DFT results

| Crystal | System | Method | Remark | Shortest Al–Rh bond length between adsorbate and surface [Å] | Shortest bond from adsorbate Al to surface Al [Å] | Shortest H–Rh bond length between adsorbate and surface [Å] | d(Al–C) in the adsorbate [Å] | d(C–H) in the adsorbate [Å] |
|---|---|---|---|---|---|---|---|---|
| AlH(CH₃) on the Al/Rh-terminated (110) surface of RhAl at an initial PF₃ coverage of 3.0 nm⁻² | A = 1.01 nm² | rev-vdW-DF2 | a bond is so stretched that an adsorbate may be little more than its pieces | 2.44 | 2.96 | 1.65 | 1.95 | 1.10 |